Computed values

AuAsTe2 (11-20) (P3m1, trigonal), t_film = 7.0 Å by PET-OMAD-S (machine-learned potential) (remark: doubtful) -> surface energy γ 0.13 J/m2
Sb2STe2 (010) (C2/m, monoclinic), t_film = 4.1 Å by PBE -> surface energy γ 0.08 J/m2
cotunnite-type strontium hydride (Pnma, orthorhombic), neutral Li_i, 24-atom simulation cell, H-rich chemical potentials by r²SCAN+rVV10 (remark: doubtful: it includes the strain energy of another functional's geometry) -> defect formation enthalpy ΔHf 1.81 eV
WVS4 (P-6m2), Br substituting for S (next to 3 V), 6.25% Br by r²SCAN+rVV10 -> density of electronic states g(E) within roughly 0.4 eV on either side of the Fermi level 0.292 states/eV per atom
Pb3SSeTe (11-20) (P3m1, trigonal), t_film = 8.9 Å by PBEsol -> E_vac − E_VBM 4.85 eV
L12 Cu3Au (Pm-3m), (111) surface, 8.6 Å film by PET-OMAD-S (machine-learned potential) -> surface energy γ 1.38 J/m2
Hf4Al2CN (P-3m1) by PET-OMat-S (machine-learned potential) -> bulk modulus K 142 GPa
Hf3ZrSe8 (P2/m, monoclinic), 2D sheet, 2-layer-thick film by HSE06 -> calculated VBM–CBM gap 1.04 eV
iron palladium (10-10) (R-3m, rhombohedral), t_film = 5.5 Å by MACE-MPA-0 (machine-learned potential) -> surface energy γ 1.61 J/m2
LiBaBi (P-6m2), (11-20) surface, 9.7 Å film by r²SCAN -> E_vac − E_VBM 2.79 eV
barium hexaboride (R-3m, rhombohedral), neutral C_i, 28-atom supercell at +3% equibiaxial strain parallel to (111), Ba-rich growth conditions by PBE (remark: doubtful: it includes the strain energy of another functional's geometry) -> defect formation enthalpy ΔHf 3.56 eV
AuAlSn2 (11-20) (P-3m1, trigonal), t_film = 6.8 Å by PBEsol -> WF 4.38 eV